Calculated properties

hybrid DFT (HSE06) gives Be on Ga's site next to a vacancy of Ga in beta-Ga2O3 (C2/m) (charge -1, spin 1/2, on the Ga site with 4 O at a mean 1.84 Å and the Ga site with 6 O at a mean 2.00 Å, about C1 symmetry, nucleus: O with 1 O at 1.30 Å and 1 Ga at 1.97 Å, 1.3 Å from the atom with the most spin) (remark: this charge is never the stable one; the ground state is unsure) a ¹⁷O HFC principal value A_ii (lowest in magnitude) of 31.8 MHz, a principal component of A(¹⁷O) with the second-largest magnitude of 36.9 MHz, a ¹⁷O A-tensor eigenvalue of largest magnitude of -202 MHz and a core spin-polarisation contribution to A_iso(¹⁷O) of 65.2 MHz.

hybrid DFT (HSE06) gives the C_Si–C_Si pair in β-Si3N4 (lowest-energy structure taken separately for each charge) (remark: not checked against measurements) a P_min (q = -2, E_F at VBM), lowest principal value of the elastic dipole tensor P_ij (P > 0 for expansion) of -27.0 eV, a second-largest principal value of the elastic dipole tensor P_ij at q = -2 with the Fermi level at the valence band edge (positive sign for expansion) of -9.6 eV and a highest principal component of the elastic dipole tensor, P_max (charge state -2, Fermi level at the valence band maximum, positive for expansion of the host) of 0.4 eV.

r2SCAN+rVV10 predicts that the reaction As-Se + HF → As-F + H-Se of one molecule with one As-Se bond in As2Se3 in the amorphous state (one site picked for a low TS, d(As–Se) = 2.49 Å, CN(attacked As) = 3 Se, CN(leaving Se) = 2 As, θ(As–Se–As) = 90°, pre-reactive complex) (remark: a learned potential made the glass) has an As(attacked)–Se(leaving) distance of 2.64 Å, an As(attacked)–F(molecule) distance of 3.30 Å, a F(molecule)–H(transferred) distance of 0.97 Å and a r(leaving Se···transferred H) of 2.14 Å.

rev-vdW-DF2//r2SCAN+rVV10 gives the reaction AlMe2(OiPr) → AlMe(OiPr)* + Me* (dissociative adsorption) on bare m-ZrO2(-111) (A_cell = 1.33 nm²) (remark: r2SCAN+rVV10 missed its lab check on barriers) an E(TS) − E(adsorbed reactants) of 0.64 eV, a transition-state energy relative to the separated reactants of -2.28 eV and a barrier ΔE‡ to the back reaction of 0.26 eV.

DFT (r2SCAN) predicts that interstitial Cr (Cr_i) diffusion in ZB GaAs (path: the lowest for long-range travel, charge +1) (remark: this method missed its lab check) has a ΔP_min, lowest principal value of the transition-state elastic dipole tensor less the orientational average of the ground-state one (P > 0 for expansion) of 0.5 eV, an intermediate principal component of the activation elastic dipole, saddle point minus orientation-averaged ground state (positive if it expands the crystal) of 3.5 eV and a largest eigenvalue of ΔP_ij = P_ij(saddle) − ⟨P_ij(ground state)⟩ averaged over orientations (positive for lattice expansion) of 3.5 eV.

r2SCAN on HSE06 geometries gives the Os_Ga defect in ZnGaInO4 (P2/m, #10) (Ga and Zn ordered in rows, charge 0, spin 3/2, about Cs symmetry, nucleus: O with 2 Zn at 1.96 Å, 1 Ga at 2.00 Å and 1 Os at 2.22 Å, 2.22 Å from the atom with the most spin) (remark: in a test radical the isotropic part was over 25% off the all-electron value) an a_iso(¹⁷O) of -42.1 MHz and an anisotropic ¹⁷O hyperfine coupling constant b (A∥ = a + 2b) of -4.79 MHz.

r2SCAN on HSE06 geometries gives the B_Al–Zr_Al pair in w-AlN (charge -1, spin 1, about Cs symmetry, nucleus: Zr with 5 N at 2.13 to 2.60 Å, part of the defect and with the most spin) (remark: hardly checked against measurements for such a metal; sensitive to the k-mesh; the orbital term is left out, and may be large; the isotropic part lacks core polarization; in a test radical the isotropic part was over 25% off the all-electron value) a ⁹¹Zr dipolar hyperfine term T (A∥ = a_iso + 2T) of 6.28 MHz.

r2SCAN+rVV10 gives polar orthorhombic (Pca21) Hf0.25Zr0.75O2 with Si on 6.25% of the cation sites (stress-free, single Zr23Hf7Si2O64 special quasirandom structure, collective polarization reversal through the Pbcm intermediate with oxygen crossing the cation planes) (remark: a more distorted form of the stress-free polar phase is lower) an anion switching displacement relative to the cations (mean) of 0.845 Å and a path-averaged effective charge of an anion of -2.03 e.